{"compound": "initially bare amorphous InGaZnO4, after adsorbing 7.7 HF per nm²", "system": "removal of one surface atom as GaF3(g), 1.16 nm² cell", "method": "rev-vdW-DF2//r2SCAN+rVV10", "remark": "not checked against measurements; a rebuilt layer, which a real surface needn't reach; an upper bound; one patch of a glass that a learned potential made", "removal energy (at the easiest site found, with any ligands taken from the surface) [eV]": 3.31}
{"compound": "O/W(110) with 21.2 O atoms nm⁻² adsorbed on the originally clean surface", "system": "removal of one surface atom as WO(g), in-plane supercell area: 0.85 nm2", "method": "r2SCAN+rVV10", "remark": "not checked against measurements; a rebuilt layer, which a real surface needn't reach; an upper bound; this coverage is unstable against its neighbours, or a lower structure was missed", "removal energy (at the easiest site found, with any ligands taken from the surface) [eV]": 8.69}
{"compound": "Cl/Cu(100) with 15.8 Cl atoms nm⁻² adsorbed on the originally clean surface", "system": "removal of one surface atom as CuCl2(g), in-plane supercell area: 1.01 nm2", "method": "rev-vdW-DF2//r2SCAN+rVV10", "remark": "not checked against measurements; a rebuilt layer, which a real surface needn't reach; an upper bound", "removal energy (at the easiest site found, with any ligands taken from the surface) [eV]": 1.72}
{"compound": "initially bare Ag(111), after adsorbing 3.5 Cl per nm²", "system": "removal of one surface atom as Ag(g), 0.86 nm² cell", "method": "r2SCAN+rVV10", "remark": "not checked against measurements; an upper bound", "removal energy (at the easiest site found, with any ligands taken from the surface) [eV]": 3.54}
{"compound": "hydroxylated wurtzite ZnO(0001) with 5.6 bridging OH per nm², plus 3.7 HCl per nm² adsorbed on it", "system": "removal of one surface atom as ZnCl2(g), in-plane supercell area: 1.08 nm2", "method": "r2SCAN+rVV10", "remark": "not checked against measurements; a rebuilt layer, which a real surface needn't reach; an upper bound; the polar slab has an unscreened field", "removal energy (at the easiest site found, with any ligands taken from the surface) [eV]": 4.37}
{"compound": "silanol-terminated alpha-cristobalite SiO2 (101) surface (4.9 single OH/nm²) after a HF uptake of 2.5 molecules/nm²", "system": "removal of one surface atom as H2O(g), in-plane supercell area: 1.63 nm2", "method": "rev-vdW-DF2//r2SCAN+rVV10", "remark": "not checked against measurements; an upper bound", "removal energy (at the easiest site found, with any ligands taken from the surface) [eV]": 0.78}
{"compound": "H-terminated Si(100)-(2×1), one H per dimer atom, after substituting I for 6.8 H per nm²", "system": "removal of one surface atom as SiI4(g), in-plane supercell area: 1.18 nm2", "method": "rev-vdW-DF2//r2SCAN+rVV10", "remark": "not checked against measurements; an upper bound", "removal energy (at the easiest site found, with any ligands taken from the surface) [eV]": 5.33}
{"compound": "H/Ru(0001) with 1.3 H atoms nm⁻² adsorbed on the originally clean surface", "system": "removal of one surface atom as Ru(g), in-plane supercell area: 0.76 nm2", "method": "RPBE//r2SCAN+rVV10", "remark": "not checked against measurements; an upper bound", "removal energy (at the easiest site found, with any ligands taken from the surface) [eV]": 7.42}
{"compound": "Si0.5Ge0.5(100)(2×1) with one H per dimer atom, after H-to-F exchange of 6.5 H/nm²", "system": "removal of one surface atom as GeF4(g), in-plane supercell area: 1.23 nm2", "method": "HSE06//r2SCAN+rVV10", "remark": "not checked against measurements; a rebuilt layer, which a real surface needn't reach; an upper bound; one random arrangement of the alloy", "removal energy (at the easiest site found, with any ligands taken from the surface) [eV]": 5.62}
{"compound": "β-Si3N4(0001) with surface densities of 6.0 nm⁻² OH and 6.0 nm⁻² NH, following replacement of 6.0 nm⁻² OH with Cl", "system": "removal of one surface atom as SiCl4(g), in-plane supercell area: 1.50 nm2", "method": "RPBE//r2SCAN+rVV10", "remark": "not checked against measurements; an upper bound; the starting surface has a lower form", "removal energy (at the easiest site found, with any ligands taken from the surface) [eV]": 5.52}
{"compound": "(0001) surface of α-Al2O3 with 7.3 HF per nm² adsorbed on the clean surface", "system": "removal of one surface atom as H2O(g), in-plane supercell area: 1.37 nm2", "method": "rev-vdW-DF2//r2SCAN+rVV10", "remark": "not checked against measurements; a rebuilt layer, which a real surface needn't reach; an upper bound", "removal energy (at the easiest site found, with any ligands taken from the surface) [eV]": 1.52}
{"compound": "4H-SiC(0001), with one H on each top Si atom, after adsorbing 4.1 HF per nm²", "system": "removal of one surface atom as SiF4(g), in-plane supercell area: 0.98 nm2", "method": "RPBE//r2SCAN+rVV10", "remark": "not checked against measurements; a rebuilt layer, which a real surface needn't reach; an upper bound; on the hexagonally stacked one of this polytype's two terraces", "removal energy (at the easiest site found, with any ligands taken from the surface) [eV]": 2.05}
{"compound": "anatase TiO2(001) bearing 4.7 terminal OH groups per nm², after uptake of 1.6 HCl per nm²", "system": "removal of one surface atom as H2O(g), in-plane supercell area: 1.28 nm2", "method": "HSE06//r2SCAN+rVV10", "remark": "not checked against measurements; an upper bound", "removal energy (at the easiest site found, with any ligands taken from the surface) [eV]": 0.64}
{"compound": "Cl/Al(100) with 0.8 Cl atoms nm⁻² adsorbed on the originally clean surface", "system": "removal of one surface atom as AlCl(g), in-plane supercell area: 1.27 nm2", "method": "r2SCAN+rVV10", "remark": "not checked against measurements; an upper bound", "removal energy (at the easiest site found, with any ligands taken from the surface) [eV]": 2.44}
{"compound": "HCl-adsorbed GaN(10-10) (surface density 9.1 HCl nm⁻², no preadsorbed species)", "system": "removal of one surface atom as GaCl3(g), in-plane supercell area: 0.99 nm2", "method": "rev-vdW-DF2//r2SCAN+rVV10", "remark": "not checked against measurements; a rebuilt layer, which a real surface needn't reach; an upper bound", "removal energy (at the easiest site found, with any ligands taken from the surface) [eV]": 0.49}
{"compound": "initially bare monoclinic HfO2(-111), after adsorbing 6.9 HBr per nm²", "system": "removal of one surface atom as H2O(g), 1.31 nm² cell", "method": "r2SCAN+rVV10", "remark": "not checked against measurements; a rebuilt layer, which a real surface needn't reach; an upper bound", "removal energy (at the easiest site found, with any ligands taken from the surface) [eV]": 1.15}
{"compound": "surface-hydroxylated hexagonal La2O3(0001) with a rearranged, OH-bearing structure, after adsorption of 5.0 × 10¹⁴ HCl molecules/cm²", "system": "removal of one surface atom as H2O(g), in-plane supercell area: 1.20 nm2", "method": "RPBE//r2SCAN+rVV10", "remark": "not checked against measurements; a rebuilt layer, which a real surface needn't reach; an upper bound", "removal energy (at the easiest site found, with any ligands taken from the surface) [eV]": 1.24}
{"compound": "(010)-oriented NiSi (Pnma axes, b shortest) with 14.2 chlorine atoms per square nanometer adsorbed on its previously bare surface", "system": "removal of one surface atom as NiCl2(g), in-plane supercell area: 1.13 nm2", "method": "r2SCAN+rVV10", "remark": "not checked against measurements; a rebuilt layer, which a real surface needn't reach; an upper bound; the starting surface has a lower form", "removal energy (at the easiest site found, with any ligands taken from the surface) [eV]": 3.05}
{"compound": "reconstructed bare β-Ga2O3(010) after substitution of F for O (2.9 O sites per nm², 2 F per site)", "system": "removal of one surface atom as GaF3(g), in-plane supercell area: 1.37 nm2", "method": "rev-vdW-DF2//r2SCAN+rVV10", "remark": "not checked against measurements; a rebuilt layer, which a real surface needn't reach; an upper bound", "removal energy (at the easiest site found, with any ligands taken from the surface) [eV]": 5.60}
{"compound": "initially bare TiN(100), after adsorbing 8.4 Cl per nm²", "system": "removal of one surface atom as TiCl(g), 0.71 nm² cell", "method": "rev-vdW-DF2//r2SCAN+rVV10", "remark": "not checked against measurements; an upper bound", "removal energy (at the easiest site found, with any ligands taken from the surface) [eV]": 7.50}
{"compound": "NiO(100), bare before modification, with each of 2.9 O per nm² replaced by 2 Cl", "system": "removal of one surface atom as NiCl2(g), in-plane supercell area: 1.38 nm2", "method": "RPBE//r2SCAN+rVV10", "remark": "not checked against measurements; a rebuilt layer, which a real surface needn't reach; an upper bound; its electronic state is in doubt", "removal energy (at the easiest site found, with any ligands taken from the surface) [eV]": 0.70}
{"compound": "initially bare Mo(110), after adsorbing 7.2 Br per nm²", "system": "removal of one surface atom as MoBr5(g), 0.84 nm² cell", "method": "RPBE//r2SCAN+rVV10", "remark": "not checked against measurements; an upper bound", "removal energy (at the easiest site found, with any ligands taken from the surface) [eV]": 8.23}
{"compound": "initially clean m-ZrO2(-111) with an adsorbed HF density of 3.0 × 10¹⁴ cm⁻²", "system": "removal of one surface atom as ZrF4(g), in-plane supercell area: 1.33 nm2", "method": "rev-vdW-DF2//r2SCAN+rVV10", "remark": "not checked against measurements; a rebuilt layer, which a real surface needn't reach; an upper bound", "removal energy (at the easiest site found, with any ligands taken from the surface) [eV]": 6.27}
{"compound": "Cl/Pd(110) with 9.3 Cl atoms nm⁻² adsorbed on the originally clean surface", "system": "removal of one surface atom as PdCl2(g), in-plane supercell area: 0.86 nm2", "method": "r2SCAN+rVV10", "remark": "not checked against measurements; a rebuilt layer, which a real surface needn't reach; an upper bound; its electronic state is in doubt; r2SCAN+rVV10's magnetism here may be an artefact", "removal energy (at the easiest site found, with any ligands taken from the surface) [eV]": 3.06}